the gas-phase reaction MoOCl4 + SiH(OSiH3)3 → MoH(O)Cl3 + SiCl(OSiH3)3, second reactant: a molecular model of a hydride; surface modeled: silica by transition-state theory with Eckart tunneling on r2SCAN-D4//ωB97X-D3(BJ) (remark: not checked against measurements; part of the path wasn't followed, so the barrier may be higher) -> common logarithm of the high-pressure limiting rate coefficient in cm³ molecule⁻¹ s⁻¹ at 100 °C -25.4, common logarithm of the high-pressure limiting rate coefficient in cm³ molecule⁻¹ s⁻¹ at 200 °C -23.5, common logarithm of the high-pressure limiting rate coefficient in cm³ molecule⁻¹ s⁻¹ at 300 °C -22.1, common logarithm of the high-pressure limiting rate coefficient in cm³ molecule⁻¹ s⁻¹ at 400 °C -21.2
oxidative addition reaction CuCl + CH3OH → CuH(CH3O)Cl in the gas phase by transition-state theory with Eckart tunneling on PW6B95-D3(BJ)//ωB97X-D3(BJ) (remark: the same calculation in ωB97M-V missed its lab check on rates; needs a change of spin, so may be far slower; may be far slower at low pressure; the pair may be trapped as a complex; a path in another spin may be far faster) -> log10 of the high-pressure rate constant k∞ (cm³ molecule⁻¹ s⁻¹) on the triplet potential energy surface at T = 100 °C -48.8, log10 of the high-pressure rate constant k∞ (cm³ molecule⁻¹ s⁻¹) on the triplet potential energy surface at T = 200 °C -41.2, log10 of the high-pressure rate constant k∞ (cm³ molecule⁻¹ s⁻¹) on the triplet potential energy surface at T = 300 °C -36.1, log10 of the high-pressure rate constant k∞ (cm³ molecule⁻¹ s⁻¹) on the triplet potential energy surface at T = 400 °C -32.5
gas-phase reaction CH3CH2OH + cyclo[OSiH2OSiH2OSiH2OSiH2] → CH3CH2OSiH2OSiH2OSiH2OSiH2OH, second reactant: a molecular model of a siloxane ring of four Si; surface modeled: silica by transition-state theory with Eckart tunneling on PW6B95-D3(BJ)//ωB97X-D3(BJ) (remark: not checked against measurements) -> common logarithm of the high-pressure limiting rate coefficient in cm³ molecule⁻¹ s⁻¹ at 100 °C -28.1, common logarithm of the high-pressure limiting rate coefficient in cm³ molecule⁻¹ s⁻¹ at 200 °C -25.4, common logarithm of the high-pressure limiting rate coefficient in cm³ molecule⁻¹ s⁻¹ at 300 °C -23.6, common logarithm of the high-pressure limiting rate coefficient in cm³ molecule⁻¹ s⁻¹ at 400 °C -22.3
gas-phase reaction MoCl5 + HOSiH2OSiH2OH → Mo(OSiH2OSiH2OH)Cl4 + HCl, path: proton relay through the neighboring OH; second reactant: a molecular model of a pair of neighbouring silanols; surface modeled: silica by transition-state theory with Eckart tunneling on r2SCAN-D4//ωB97X-D3(BJ) (remark: not checked against measurements; the direct proton transfer may be lower; overstated, as the saddle lies below the reactants) -> common logarithm of the high-pressure limiting rate coefficient in cm³ molecule⁻¹ s⁻¹ at 100 °C -15.1, common logarithm of the high-pressure limiting rate coefficient in cm³ molecule⁻¹ s⁻¹ at 200 °C -15.6, common logarithm of the high-pressure limiting rate coefficient in cm³ molecule⁻¹ s⁻¹ at 300 °C -15.8, common logarithm of the high-pressure limiting rate coefficient in cm³ molecule⁻¹ s⁻¹ at 400 °C -16.0
gas-phase reaction Si(CH3)3(OCH3) + cyclo[OSiH2OSiH2] → Si(CH3)3(OSiH2OSiH2OCH3), second reactant: a molecular model of a siloxane ring of two Si; surface modeled: silica by transition-state theory with Eckart tunneling on ωB97M-V//ωB97X-D3(BJ) (remark: not checked against measurements) -> common logarithm of the high-pressure limiting rate coefficient in cm³ molecule⁻¹ s⁻¹ at 100 °C -19.9, common logarithm of the high-pressure limiting rate coefficient in cm³ molecule⁻¹ s⁻¹ at 200 °C -19.1, common logarithm of the high-pressure limiting rate coefficient in cm³ molecule⁻¹ s⁻¹ at 300 °C -18.5, common logarithm of the high-pressure limiting rate coefficient in cm³ molecule⁻¹ s⁻¹ at 400 °C -18.1
gas-phase formation of IrH(acac)Cl(CO)2 from Ir(acac)(CO)2 and HCl via oxidative addition, acac: acetylacetonate by transition-state theory with Eckart tunneling on ωB97M-V//ωB97X-D3(BJ) (remark: this method missed its lab check on rates; may be far slower at low pressure) -> common logarithm of the high-pressure limiting rate coefficient in cm³ molecule⁻¹ s⁻¹ at 100 °C -24.4, common logarithm of the high-pressure limiting rate coefficient in cm³ molecule⁻¹ s⁻¹ at 200 °C -22.0, common logarithm of the high-pressure limiting rate coefficient in cm³ molecule⁻¹ s⁻¹ at 300 °C -20.4, common logarithm of the high-pressure limiting rate coefficient in cm³ molecule⁻¹ s⁻¹ at 400 °C -19.3
gas-phase reaction HF + SiCl(OSiH3)3 → HCl + SiF(OSiH3)3, second reactant: a molecular model of a chloride; surface modeled: silica by transition-state theory with Eckart tunneling on ωB97M-V//ωB97X-D3(BJ) (remark: not checked against measurements) -> common logarithm of the high-pressure limiting rate coefficient in cm³ molecule⁻¹ s⁻¹ at 100 °C -29.9, common logarithm of the high-pressure limiting rate coefficient in cm³ molecule⁻¹ s⁻¹ at 200 °C -26.6, common logarithm of the high-pressure limiting rate coefficient in cm³ molecule⁻¹ s⁻¹ at 300 °C -24.3, common logarithm of the high-pressure limiting rate coefficient in cm³ molecule⁻¹ s⁻¹ at 400 °C -22.7
gas-phase ligand exchange WH2Cp2 + AlH3 → WH3Cp + AlH2Cp by transition-state theory with Eckart tunneling on PBE0-D3(BJ)//ωB97X-D3(BJ) (remark: not checked against measurements; in ωB97M-V at 300 °C it's limited by the products' separation, so only an upper bound; a ground state's spin is unsure; one step's saddle wasn't found in DFT; needs a change of spin, so may be far slower; strong spin-orbit coupling is left out) -> log10(k∞/cm³ molecule⁻¹ s⁻¹) at 100 °C on the singlet surface -38.6, log10(k∞/cm³ molecule⁻¹ s⁻¹) at 200 °C on the singlet surface -31.5, log10(k∞/cm³ molecule⁻¹ s⁻¹) at 300 °C on the singlet surface -26.7, log10(k∞/cm³ molecule⁻¹ s⁻¹) at 400 °C on the singlet surface -23.4
oxidative addition reaction Pt(CH2CHCH2)2 + H2 → PtH2(CH2CHCH2)2 in the gas phase by transition-state theory with Eckart tunneling on r2SCAN-D4//ωB97X-D3(BJ) (remark: the same calculation in ωB97M-V missed its lab check on rates; may be far slower at low pressure) -> common logarithm of the high-pressure limiting rate coefficient in cm³ molecule⁻¹ s⁻¹ at 100 °C -21.6, common logarithm of the high-pressure limiting rate coefficient in cm³ molecule⁻¹ s⁻¹ at 200 °C -19.5, common logarithm of the high-pressure limiting rate coefficient in cm³ molecule⁻¹ s⁻¹ at 300 °C -18.2, common logarithm of the high-pressure limiting rate coefficient in cm³ molecule⁻¹ s⁻¹ at 400 °C -17.2
the gas-phase reaction Mo(CO)5 + SiF(OH)(OSiH3)2 → MoH(OSiF(OSiH3)2)(CO)5, second reactant: a molecular model of a silanol beside a fluoride; surface modeled: silica by transition-state theory with Eckart tunneling on PBE0-D3(BJ)//ωB97X-D3(BJ) (remark: not checked against measurements) -> common logarithm of the high-pressure limiting rate coefficient in cm³ molecule⁻¹ s⁻¹ at 100 °C -26.6, common logarithm of the high-pressure limiting rate coefficient in cm³ molecule⁻¹ s⁻¹ at 200 °C -24.6, common logarithm of the high-pressure limiting rate coefficient in cm³ molecule⁻¹ s⁻¹ at 300 °C -23.2, common logarithm of the high-pressure limiting rate coefficient in cm³ molecule⁻¹ s⁻¹ at 400 °C -22.2
gas-phase ligand exchange Rh(acac)(cod) + Si2H6 → RhH(cod) + CH3C(O)CHC(CH3)OSiH2SiH3, acac: acetylacetonate, cod: 1,5-cyclooctadiene by transition-state theory with Eckart tunneling on ωB97M-V//ωB97X-D3(BJ) (remark: not checked against measurements) -> common logarithm of the high-pressure limiting rate coefficient in cm³ molecule⁻¹ s⁻¹ at 100 °C -27.6, common logarithm of the high-pressure limiting rate coefficient in cm³ molecule⁻¹ s⁻¹ at 200 °C -23.8, common logarithm of the high-pressure limiting rate coefficient in cm³ molecule⁻¹ s⁻¹ at 300 °C -22.2, common logarithm of the high-pressure limiting rate coefficient in cm³ molecule⁻¹ s⁻¹ at 400 °C -21.1
the gas-phase protolysis TaCl5 + H2O2 → Ta(OOH)Cl4 + HCl by transition-state theory with Eckart tunneling on r2SCAN-D4//ωB97X-D3(BJ) (remark: the same calculation in ωB97M-V missed its lab check on rates) -> common logarithm of the high-pressure limiting rate coefficient in cm³ molecule⁻¹ s⁻¹ at 100 °C -14.1, common logarithm of the high-pressure limiting rate coefficient in cm³ molecule⁻¹ s⁻¹ at 200 °C -14.1, common logarithm of the high-pressure limiting rate coefficient in cm³ molecule⁻¹ s⁻¹ at 300 °C -14.0, common logarithm of the high-pressure limiting rate coefficient in cm³ molecule⁻¹ s⁻¹ at 400 °C -13.9
the gas-phase protolysis Ru(EtCp)2 + HCl → Ru(EtCp)Cl + EtCpH, EtCpH: 1-ethylcyclopentadiene by transition-state theory with Eckart tunneling on PBE0-D3(BJ)//ωB97X-D3(BJ) (remark: the same calculation in ωB97M-V missed its lab check on rates) -> common logarithm of the high-pressure limiting rate coefficient in cm³ molecule⁻¹ s⁻¹ at 100 °C -32.2, common logarithm of the high-pressure limiting rate coefficient in cm³ molecule⁻¹ s⁻¹ at 200 °C -27.5, common logarithm of the high-pressure limiting rate coefficient in cm³ molecule⁻¹ s⁻¹ at 300 °C -25.0, common logarithm of the high-pressure limiting rate coefficient in cm³ molecule⁻¹ s⁻¹ at 400 °C -23.2
gas-phase reaction Hf(CH3O)3Cp + Si(OH)(NH2)3 → Hf(OSi(NH2)3)(CH3O)3 + CpH, second reactant: a molecular model of a silanol on nitride; surface modeled: silicon nitride by transition-state theory with Eckart tunneling on r2SCAN-D4//ωB97X-D3(BJ) (remark: not checked against measurements; another of the model's groups binds in the highest saddle, which may lie too low) -> common logarithm of the high-pressure limiting rate coefficient in cm³ molecule⁻¹ s⁻¹ at 100 °C -16.9, common logarithm of the high-pressure limiting rate coefficient in cm³ molecule⁻¹ s⁻¹ at 200 °C -16.9, common logarithm of the high-pressure limiting rate coefficient in cm³ molecule⁻¹ s⁻¹ at 300 °C -17.0, common logarithm of the high-pressure limiting rate coefficient in cm³ molecule⁻¹ s⁻¹ at 400 °C -16.9
gas-phase addition of H2O to MoOF4 to form Mo(OH)2F4 by transition-state theory with Eckart tunneling on PBE0-D3(BJ)//ωB97X-D3(BJ) (remark: not checked against measurements; may be far slower at low pressure) -> common logarithm of the high-pressure limiting rate coefficient in cm³ molecule⁻¹ s⁻¹ at 100 °C -26.8, common logarithm of the high-pressure limiting rate coefficient in cm³ molecule⁻¹ s⁻¹ at 200 °C -24.1, common logarithm of the high-pressure limiting rate coefficient in cm³ molecule⁻¹ s⁻¹ at 300 °C -22.2, common logarithm of the high-pressure limiting rate coefficient in cm³ molecule⁻¹ s⁻¹ at 400 °C -20.8
gas-phase reaction Si(CH3)2(N(CH3)2)2 + HOSiH2OSiH2OH → Si(CH3)2(N(CH3)2)(OSiH2OSiH2OH) + HN(CH3)2, second reactant: a molecular model of a pair of neighbouring silanols; surface modeled: silica by transition-state theory with Eckart tunneling on r2SCAN-D4//ωB97X-D3(BJ) (remark: not checked against measurements; a proton relay through the neighboring OH wasn't searched, and can be far lower; part of the path wasn't followed, so the barrier may be higher) -> common logarithm of the high-pressure limiting rate coefficient in cm³ molecule⁻¹ s⁻¹ at 100 °C -21.1, common logarithm of the high-pressure limiting rate coefficient in cm³ molecule⁻¹ s⁻¹ at 200 °C -20.4, common logarithm of the high-pressure limiting rate coefficient in cm³ molecule⁻¹ s⁻¹ at 300 °C -19.9, common logarithm of the high-pressure limiting rate coefficient in cm³ molecule⁻¹ s⁻¹ at 400 °C -19.5